Calculated properties

Task: estimate the an optimally tuned hybrid (PBE-based) result for silicon diselenide (P21/c, monoclinic).
Answer: optimally tuned α_SR 39.5 % and WF spread Ω for the orbital used to tune the hybrid 2.16 Å²

Task: estimate the an optimally tuned hybrid (PBE-based) result for Mg2Cd2Te3Se (C2, monoclinic).
Answer: optimally tuned α_SR 40.1 % and WF spread Ω for the orbital used to tune the hybrid 2.94 Å²

Task: estimate the an optimally tuned hybrid (PBE-based) result for Zn9B2N8 (P213).
Answer: optimally tuned α_SR 18.8 % and WF spread Ω for the orbital used to tune the hybrid 1.60 Å²

Q: What does an optimally tuned hybrid (PBE-based) give for CdZnTe2 (I-42d, tetragonal)?
A: The optimally tuned α_SR is 34.4 % and the WF spread Ω for the orbital used to tune the hybrid is 3.58 Å².

Task: estimate the an optimally tuned hybrid (PBE-based) result for TlAsO2 (Pbcm, orthorhombic).
Answer: optimally tuned α_SR 20.9 % and WF spread Ω for the orbital used to tune the hybrid 1.58 Å²

Q: What does an optimally tuned hybrid (PBE-based) give for WB6O12 (R-3)?
A: The optimally tuned α_SR is 29.5 % and the WF spread Ω for the orbital used to tune the hybrid is 0.98 Å².

Task: estimate the an optimally tuned hybrid (PBE-based) result for chalcopyrite InAlAs2 (I-42d, tetragonal).
Answer: optimally tuned α_SR 27.4 % and WF spread Ω for the orbital used to tune the hybrid 3.58 Å²

Q: What does an optimally tuned hybrid (PBE-based) give for kesterite Cu2BeSnS4?
A: The optimally tuned α_SR is 24.7 % and the WF spread Ω for the orbital used to tune the hybrid is 3.78 Å².

Q: What does an optimally tuned hybrid (PBE-based) give for ZnHfN2 (P3m1, trigonal)?
A: The optimally tuned α_SR is 19.2 % and the WF spread Ω for the orbital used to tune the hybrid is 1.79 Å².

Task: estimate the an optimally tuned hybrid (PBE-based) result for Ruddlesden-Popper strontium orthotitanate.
Answer: optimally tuned α_SR 23.2 % and WF spread Ω for the orbital used to tune the hybrid 1.35 Å²

Q: What does an optimally tuned hybrid (PBE-based) give for Cs6RbSiAs7S15 (P-1, triclinic)?
A: The optimally tuned α_SR is 30.1 % and the WF spread Ω for the orbital used to tune the hybrid is 2.40 Å².

Task: estimate the an optimally tuned hybrid (PBE-based) result for β-zinc tetraborate.
Answer: optimally tuned α_SR 34.4 % and WF spread Ω for the orbital used to tune the hybrid 0.76 Å²

Q: What does an optimally tuned hybrid (PBE-based) give for Ba5Sb2O2 (Amm2, orthorhombic)?
A: The optimally tuned α_SR is 26.5 % and the WF spread Ω for the orbital used to tune the hybrid is 4.98 Å².

Q: What does an optimally tuned hybrid (PBE-based) give for GaAl2N3 (Cmc21)?
A: The optimally tuned α_SR is 27.0 % and the WF spread Ω for the orbital used to tune the hybrid is 1.30 Å².

Task: estimate the an optimally tuned hybrid (PBE-based) result for Al2AsP (P-4m2, tetragonal).
Answer: optimally tuned α_SR 31.4 % and WF spread Ω for the orbital used to tune the hybrid 2.90 Å²

Task: estimate the an optimally tuned hybrid (PBE-based) result for Sr2ThSi4O12 (P4/nbm, tetragonal).
Answer: optimally tuned α_SR 33.7 % and WF spread Ω for the orbital used to tune the hybrid 0.99 Å²

Q: What does an optimally tuned hybrid (PBE-based) give for Zn2OSe (I-42d, tetragonal)?
A: The optimally tuned α_SR is 34.3 % and the WF spread Ω for the orbital used to tune the hybrid is 2.26 Å².

Task: estimate the an optimally tuned hybrid (PBE-based) result for chalcopyrite AgInSe2 (I-42d).
Answer: optimally tuned α_SR 30.9 % and WF spread Ω for the orbital used to tune the hybrid 2.55 Å²

Q: What does an optimally tuned hybrid (PBE-based) give for BaH2S4 (P21, monoclinic)?
A: The optimally tuned α_SR is 35.2 % and the WF spread Ω for the orbital used to tune the hybrid is 7.48 Å².

Q: What does an optimally tuned hybrid (PBE-based) give for Rb2B10O14(OH)4·H2O (P-1, triclinic)?
A: The optimally tuned α_SR is 44.9 % and the WF spread Ω for the orbital used to tune the hybrid is 0.73 Å².

Task: estimate the an optimally tuned hybrid (PBE-based) result for Tutton's salt K2Zn(SO4)2·6H2O.
Answer: optimally tuned α_SR 37.2 % and WF spread Ω for the orbital used to tune the hybrid 2.18 Å²

Q: What does an optimally tuned hybrid (PBE-based) give for LiTlCuInS4 (I-4)?
A: The optimally tuned α_SR is 25.0 % and the WF spread Ω for the orbital used to tune the hybrid is 0.93 Å².

Task: estimate the an optimally tuned hybrid (PBE-based) result for In4TeSe3 (R3m).
Answer: optimally tuned α_SR 27.9 % and WF spread Ω for the orbital used to tune the hybrid 2.91 Å²

Q: What does an optimally tuned hybrid (PBE-based) give for CdTi4(AsO4)6 (R-3, rhombohedral)?
A: The optimally tuned α_SR is 26.7 % and the WF spread Ω for the orbital used to tune the hybrid is 2.01 Å².

Task: estimate the an optimally tuned hybrid (PBE-based) result for NaLi3TiTeSe3 (Pnma, orthorhombic).
Answer: optimally tuned α_SR 38.6 % and WF spread Ω for the orbital used to tune the hybrid 2.94 Å²

Task: estimate the an optimally tuned hybrid (PBE-based) result for PbCu2SiS4 (P3121, trigonal).
Answer: optimally tuned α_SR 27.2 % and WF spread Ω for the orbital used to tune the hybrid 0.72 Å²

Q: What does an optimally tuned hybrid (PBE-based) give for YAgScGaO5 (P31m)?
A: The optimally tuned α_SR is 25.1 % and the WF spread Ω for the orbital used to tune the hybrid is 1.13 Å².

Q: What does an optimally tuned hybrid (PBE-based) give for tetragonal zinc difluoride?
A: The optimally tuned α_SR is 41.4 % and the WF spread Ω for the orbital used to tune the hybrid is 0.58 Å².

Q: What does an optimally tuned hybrid (PBE-based) give for cubic perovskite BZO?
A: The optimally tuned α_SR is 24.8 % and the WF spread Ω for the orbital used to tune the hybrid is 1.78 Å².

Task: estimate the an optimally tuned hybrid (PBE-based) result for WBSe3 (P-3m1, trigonal).
Answer: optimally tuned α_SR 9.6 % and WF spread Ω for the orbital used to tune the hybrid 4.27 Å²

Q: What does an optimally tuned hybrid (PBE-based) give for TlCuMg17Cd5S24 (P1, triclinic)?
A: The optimally tuned α_SR is 24.0 % and the WF spread Ω for the orbital used to tune the hybrid is 4.92 Å².

Q: What does an optimally tuned hybrid (PBE-based) give for SnGe2Si (I-42d, tetragonal)?
A: The optimally tuned α_SR is 22.9 % and the WF spread Ω for the orbital used to tune the hybrid is 5.19 Å².